[HSE06] MnFeIr4Ga8 in C2/m: volume = 15.2 A^3/atom